First-principles data

Q: What does PET-OMat-S (machine-learned potential) give for LuCrB₄ [Cmmm, no. 65]?
A: The atomic volume is 9.4 Å³ per atom.

Task: estimate the HSE06+D3(BJ) result for C22H14N2 [P21/c] (at 6 GPa).
Answer: lowest optical phonon frequency at Γ (imaginary shown as negative) 63.47 cm-1

Q: What does r2SCAN meta-GGA give for Co₃AgAl₄ [Im-3m, no. 229] (remark: doubtful)?
A: The atomic volume is 12.6 Å³ per atom.

Q: What does r2SCAN meta-GGA give for CrNi2S4 [P-1] (remark: not the ground state)?
A: The total magnetic moment per atom is 0.00 Bohr magnetons per atom.

Q: What does r2SCAN meta-GGA give for Sc₂SnTeSe₄ [P1, no. 1]?
A: The atomic volume is 32.2 Å³ per atom.

Task: estimate the HSE06+D3(BJ) result for C₂₀H₁₇ClN₂O₄ [P1, no. 1].
Answer: calculated lowest direct bandgap 4.132 eV

Q: What does r2SCAN meta-GGA give for CoRuP2 [P21/m] (-0.5% uniaxial strain along [010])?
A: The lattice parameter a is 5.197 Å, the b-axis lattice constant is 3.315 Å, the unit-cell parameter c is 5.808 Å, the theoretical density is 7.367 g/cm^3, the nearest-neighbor distance averaged over all atoms is 2.258 Å and the d_min(Co–first shell) is 2.225 Å.

Q: What does HLE17 give for Cd₃GeS₃Te [Amm2, no. 38] (-1.5% equibiaxial strain in (001))?
A: The conduction-band effective mass is 0.52 m0.

Measurements on unstrained Ga0.5In0.5P (alloy, F-43m) find a band gap of 1.9 eV (298 K, direct, random alloy (disordered Ga/In)).
Task: estimate the GW (G0W0 from PBEsol) result for CuAu-ordered InGaP₂ (+2.4% equibiaxial strain in (001)).
Answer: calculated lowest direct bandgap 1.398 eV

Q: What does r2SCAN meta-GGA give for HfWO₄ [P-42₁m, no. 113]?
A: The atomic volume is 11.9 Å³ per atom.

Q: What does HSEsol give for Zr3Co2PdAl3 [P-62m]?
A: The calculated band gap is 0.00 eV.

Q: What does rev-vdW-DF2 give for TiPt₂Se₃Te₃ [P3m1, no. 156]?
A: The atomic volume is 23.7 Å³ per atom.